## monoclinic ordered Si0.5Ge0.5 [Cm, no. 8]
PET-OMAD-S (machine-learned potential) results
energy relative to the I212121 order: 0.229 meV/atom

## triclinic Ge1 S1 Se1 [P1, no. 1]
LDA results
remark: doubtful: it includes the strain energy of another functional's geometry
energy relative to the I212121 order: 1.053 meV/atom

## orthorhombic Cu1 Ga1 S1 Te1 [Pmm2, no. 25]
optB86b-vdW results
remark: doubtful: it includes the strain energy of another functional's geometry
energy relative to the I212121 order: 10.25 meV/atom

## tetragonal ordered Sn0.125Si0.375Ge0.5 [I-42m, no. 121]
r2SCAN results
energy relative to the I212121 order: 0.690 meV/atom